alpha-iron(III) fluoride, neutral krypton interstitial (Kr_{i}), 32-atom simulation cell, F-rich chemical potentials by r2SCAN (remark: not the ground state; doubtful) → defect formation energy 4.1 eV
trigonal Sn3Ge2Si (space group #156), neutral germanium monovacancy (V_{Ge}) (next to 1 Ge and 3 Sn), 24-atom cell, chemical potentials of the pure elements by PET-OMAD-S (machine-learned potential) → defect formation energy 1.3 eV
orthorhombic Si2C (disilicon carbide) (space group #44), neutral silicon monovacancy (V_{Si}) (next to 4 Si), 30-atom simulation cell, Si-rich chemical potentials by MACE-MPA-0 (machine-learned potential) → defect formation energy 0.8 eV
trigonal ordered In0.25Ga0.75Se0.5S0.5 (space group #156), neutral sulfur on the indium site (S_{In}), 32-atom cell, chemical potentials of the pure elements by PET-OMat-S+D3(BJ) (machine-learned potential) → defect formation energy 2.1 eV